Computed values

migration of Pd atoms along the symmetric Σ7 [-111] tilt grain boundary on the (321) plane in fcc Au / r2SCAN meta-GGA (remark: this method missed its lab check; may depend on the cell's width) / Em of the substitutional Pd–Au vacancy pair along [1-45]: 0.67 eV / barrier to palladium migration by an interstitial or interstitialcy mechanism along [-111]: 0.59 eV